Calculated properties

## In6AlP2As5 [#160]
MACE-MPA-0 (machine-learned potential) results
elastic stiffness coefficient c44: 20.07 GPa
ν (Hill average): 0.324
Vickers hardness (empirical model): 3.533 GPa

## CaMgCu [P-62m]
SevenNet-l3i5 (machine-learned potential) results
elastic stiffness coefficient c44: 23.53 GPa
ν (Hill average): 0.325
polycrystalline longitudinal sound velocity: 4.482 km s⁻¹
polycrystalline transverse sound velocity: 2.283 km s⁻¹
Debye temperature (elastic): 267.7 K

## Hf4ZrC5 [#139]
PET-OMat-S (machine-learned potential) results
elastic stiffness coefficient c44: 151.2 GPa
ν (Hill average): 0.212
polycrystalline longitudinal sound velocity: 6.304 km s⁻¹
polycrystalline transverse sound velocity: 3.813 km s⁻¹
Debye temperature (elastic): 538.7 K

## BaTiPt [#129]
PET-MAD-S 1.6 (machine-learned potential) results
elastic stiffness coefficient c44: 20.53 GPa
ν (Hill average): 0.292
polycrystalline longitudinal sound velocity: 2.880 km s⁻¹
polycrystalline transverse sound velocity: 1.561 km s⁻¹
Debye temperature (elastic): 173.6 K

## Hg3ZnSe4 [I-42m]
PET-MAD-S 1.6 (machine-learned potential) results
elastic stiffness coefficient c44: 24.38 GPa
ν (Hill average): 0.349
polycrystalline longitudinal sound velocity: 3.140 km s⁻¹
polycrystalline transverse sound velocity: 1.510 km s⁻¹
Debye temperature (elastic): 166.9 K

## CsCdTlCl6 [#149]
MACE-MPA-0 (machine-learned potential) results
elastic stiffness coefficient c44: 3.30 GPa
ν (Hill average): 0.279
polycrystalline longitudinal sound velocity: 2.019 km s⁻¹
polycrystalline transverse sound velocity: 1.118 km s⁻¹
Debye temperature (elastic): 111.0 K

## chalcopyrite ZnSiP2
DFT (LDA) results
elastic stiffness coefficient c44: 76.35 GPa
ν (Hill average): 0.248
polycrystalline longitudinal sound velocity: 7.083 km s⁻¹
polycrystalline transverse sound velocity: 4.101 km s⁻¹
Debye temperature (elastic): 514.1 K
measured: Debye temperature 445 K (chalcopyrite, calorimetric, 0 K value, low-temperature specific heat)

## MgAl2SnO6 [#146]
DFT-r2SCAN results
elastic stiffness coefficient c44: 110.6 GPa
ν (Hill average): 0.255
polycrystalline longitudinal sound velocity: 8.535 km s⁻¹
polycrystalline transverse sound velocity: 4.894 km s⁻¹
Debye temperature (elastic): 759.0 K

## K2AsOF5 [#107]
DFT-PBEsol results
elastic stiffness coefficient c44: 9.23 GPa
highest phonon frequency at q = 0 for the cell used in the calculation: 851.5 cm^-1
ν (Hill average): 0.302
polycrystalline longitudinal sound velocity: 3.223 km s⁻¹
polycrystalline transverse sound velocity: 1.717 km s⁻¹
Debye temperature (elastic): 228.6 K

## InAlAsSb [P3m1]
DFT-r2SCAN results
elastic stiffness coefficient c44: 23.73 GPa
ν (Hill average): 0.276
polycrystalline longitudinal sound velocity: 4.452 km s⁻¹
polycrystalline transverse sound velocity: 2.477 km s⁻¹
Debye temperature (elastic): 267.5 K

## BaCuZn2 [#160]
PET-OMat-S (machine-learned potential) results
elastic stiffness coefficient c44: 5.15 GPa
ν (Hill average): 0.347

## NbPd7 [#139]
PET-MAD-S 1.6 (machine-learned potential) results
elastic stiffness coefficient c44: 83.73 GPa
ν (Hill average): 0.337
polycrystalline longitudinal sound velocity: 4.745 km s⁻¹
polycrystalline transverse sound velocity: 2.355 km s⁻¹
Debye temperature (elastic): 317.8 K

## TaCoNi2 [#119]
EAM (force field) results
elastic stiffness coefficient c44: 102.9 GPa
ν (Hill average): 0.335
polycrystalline longitudinal sound velocity: 5.105 km s⁻¹
polycrystalline transverse sound velocity: 2.542 km s⁻¹
Debye temperature (elastic): 370.7 K

## MgCdZn2Te4 [#156]
PET-MAD-S 1.6 (machine-learned potential) results
elastic stiffness coefficient c44: 13.53 GPa
ν (Hill average): 0.316
polycrystalline longitudinal sound velocity: 3.521 km s⁻¹
polycrystalline transverse sound velocity: 1.827 km s⁻¹
Debye temperature (elastic): 192.9 K

## MgCdHg2S4 [#121]
DFT-r2SCAN results
elastic stiffness coefficient c44: 24.23 GPa
ν (Hill average): 0.374
polycrystalline longitudinal sound velocity: 3.828 km s⁻¹
polycrystalline transverse sound velocity: 1.719 km s⁻¹
Debye temperature (elastic): 197.2 K

## Al5P3AsSb [#160]
DFT-PBEsol results
elastic stiffness coefficient c44: 34.11 GPa
ν (Hill average): 0.274
Vickers hardness (empirical model): 5.988 GPa
polycrystalline longitudinal sound velocity: 6.379 km s⁻¹
polycrystalline transverse sound velocity: 3.558 km s⁻¹
Debye temperature (elastic): 417.8 K